Computed values

| compound | symmetry | case | theory | distance between the Mo-Mo neighbours that the load stretches most (at 11.2% tensile strain) [Å] | distance between the Mo-Mo neighbours that the load stretches most (at 12.5% tensile strain) [Å] | distance between the Mo-Mo neighbours that the load stretches most (at 13.8% tensile strain) [Å] | distance between the Mo-Mo neighbours that the load stretches most (at 15% tensile strain) [Å] |
|---|---|---|---|---|---|---|---|
| Mo | Im-3m | ordered alloy with Ru on 1 of 16 Mo sites, neutral Mo15Ru cell of symmetry Pm-3m, in tension along [100], other stresses relaxed | r²SCAN | 3.551 | 3.601 | 3.647 | 3.672 |